First-principles data

Calculations on an Y_{Sn} center in α-tin(II) oxide (on 1 of 16 sublattice sites) with rVV10 yield a substitution energy of -3.0 eV.

With LAK, we obtain for CdSn3Te4 (Pm-3m) an enthalpy of formation of -0.2 eV/atom.

With r2SCAN, we obtain for C4VW3 (Fmm2) an enthalpy of formation of -0.2 eV/atom.

With PBEsol, we obtain for an Os_{Fe} center (6-fold site) in Fe3O4 (triiron tetraoxide) (I41/amd) (on 1 of 12 sublattice sites) (remark: doubtful) a DOS near EF (about ±0.4 eV) of 0.868 states/eV per atom, a degree of spin polarisation around EF of -47.68 %, a net magnetic moment of the simulation cell (spin only) of 45.9 μB and a maximum local spin moment of 3.711 μB.

Calculations on the (110) surface of Ba2SrMg (P4/mmm) (15.3 Å film) with HSE06 yield a theoretical band gap of 0.0 eV.

With HSE12s, we obtain for a Sc_{Pt} center in L12 Pt3Ti (Pm-3m) (3.7% Sc-doped) a DOS near EF (about ±0.4 eV) of 0.431 states/eV per atom.

Calculations on TiW7 (P-4m2) with r2SCAN yield an a-axis length of 5.064 angstrom and a cell length c of 5.022 angstrom.

With r2SCAN, we obtain for the (110) surface of Y5IrZn4 (P4/mmm) (7.4 Å film) a surface energy of 1.2 J/m².